DFT (PBEsol) gives tetragonal CdAs$_2$ (cadmium diarsenide) (I4$_1$22) a volume of 24.7 Å³/atom.